{"compound": "AsCd2P3", "space_group": "C2", "method": "DFT-LDA", "theoretical E_gap [eV]": 0.57}